Computed values

PBEsol predicts that a neutral vacancy on the As sublattice (site 2 of 5) in In3Ga3PAs5 (space group Pm) (24-atom supercell, referenced to the pure elements) has a defect formation energy of 2.79 eV.

PBEsol gives the (110) surface of La3Cu (space group P4/mmm) (10.3 Å film) a surface energy of 0.84 J m-2.

PBEsol predicts that a (10-10) film of Mg5Cu (about 9 Å thick ({11-20} on the underlying hexagonal axes), with Ag for the outermost Mg) has a work function φ of 4.30 eV.

HSE06 predicts that the (100) surface of CaNi2Cu4 (space group I4/mmm) (t_film = 9.3 Å) has a density of states N(E) averaged over approximately EF ± 0.2 eV of 0.317 states/eV per atom.